First-principles data

Formula & Symmetry & Case & Theory & Remark & Result \\
\hline
ZrPtS2Se2 & - & sheet & DFT-r2SCAN & without LO-TO splitting & highest Γ-point phonon frequency 371 cm^-1 \\
Pb3C2Ge & P3m1 & +0.75% biaxial strain in the (0001) plane & DFT-PBE & - & a-axis length 4.016 Å; unit-cell parameter c 10.26 Å; ρ 8.325 g cm⁻³; average nearest-neighbor distance ⟨d$_{NN}$⟩ 2.402 Å; shortest C nearest-neighbour distance 2.295 Å; distance from carbon to the furthest atom in its first coordination sphere 2.425 Å \\